Simulation summary

PdOs<sub>3</sub>Hf<sub>4</sub> [Im-3m] by DFT-PBE → ρ<sub>calc</sub> 16.43 g/cm3, formation energy with respect to competing phases 18 meV per atom, cohesive energy per atom 7.46 eV per atom, electronic DOS g(E<sub>F</sub>) 0.39 per eV per atom